DFT results

We ran GGA-PBEsol on a neutral gallium-on-palladium antisite defect in YRh2PdGa4 intermetallic (space group R-3m, no. 166) (32 atoms/cell) and found that its average DOS within approximately ±0.4 eV of the Fermi level is 0.462 states/eV per atom.
When Ba3CaMg intermetallic (space group Cmcm, no. 63) is calculated with SOGGA, the average DOS within approximately ±0.4 eV of the Fermi level is 1.433 states/eV per atom.
When substitutional gold on the silver site in Hf2AgS4 (hafnium silver sulfide) (space group Fd-3m, no. 227) (12.5% Au doping) is calculated with HISS, the average DOS within approximately ±0.4 eV of the Fermi level is 0.313 states/eV per atom.
When Al2Ti5C3 MAX phase is calculated with SCAN, the average DOS within approximately ±0.4 eV of the Fermi level is 0.327 states/eV per atom.
We ran r²SCAN+SOC on Ti2PdGe2 (space group P4/mbm) and found that its average DOS within approximately ±0.4 eV of the Fermi level is 0.633 states/eV per atom.
When substitutional gold on the copper site in LuCuAs2 (lutetium copper arsenide) (space group P4/nmm, no. 129) (sublattice concentration 1/8) is calculated with vdW-DF-cx, the average DOS within approximately ±0.4 eV of the Fermi level is 0.243 states/eV per atom.
We ran v2-sregTM on ZrCrMo5P4 (space group Amm2) and found that its average DOS within approximately ±0.4 eV of the Fermi level is 0.594 states/eV per atom, its DOS spin polarization near EF is 14.09 % and its largest local magnetic moment (spin contribution) is 1.954 Bohr magnetons.
We ran r2SCAN meta-GGA on substitutional indium on the gallium site in Heusler GaCo2Nb (sublattice concentration 1/8) and found that its average DOS within approximately ±0.4 eV of the Fermi level is 0.265 states/eV per atom, its DOS spin polarization near EF is 70.17 %, its total spin magnetic moment of the cell is 16 Bohr magnetons and its largest local magnetic moment (spin contribution) is 1.176 Bohr magnetons.
We ran HSE12s on a neutral Pt vacancy in Ti3Pt2PdZn2Al (space group Amm2) (27-atom cell) and found that its average DOS within approximately ±0.4 eV of the Fermi level is 0.573 states/eV per atom.
We ran optB86b-vdW on Sc4FeRh3 (space group I4/mmm) and found that its average DOS within approximately ±0.4 eV of the Fermi level is 0.523 states/eV per atom.
When substitutional gold on the copper site in Ag3Cu intermetallic (space group P4/nmm, no. 129) (25% Au doping) is calculated with TPSS, the average DOS within approximately ±0.4 eV of the Fermi level is 0.277 states/eV per atom.
When Au substituting for Pd (5-fold site) in Sr3Pd4Sn7 (space group P-1) (1 in 8) is calculated with BEEF-vdW, the average DOS within approximately ±0.4 eV of the Fermi level is 0.453 states/eV per atom.